First-principles data

Calculations on a carbon atom occupying an oxygen lattice site paired with a fluorine atom occupying an oxygen lattice site (C_O–F_O) in m-zirconium(IV) oxide (charge 0, spin 1/2, on the O site with 4 Zr at a mean 2.21 Å and the O site with 3 Zr at a mean 2.09 Å, about C1 symmetry, nucleus: Zr with 5 O at 2.03 to 2.30 Å, 1 C at 2.20 Å and 1 F at 2.35 Å, 2.2 Å from the atom with the most spin) with HSE06 (remark: this charge is never the stable one; the sign means little, as η is near 1) yield a ⁹¹Zr quadrupole coupling constant CQ of -41.3 MHz and an asymmetry parameter of the electric-field-gradient (EFG) tensor of 0.91.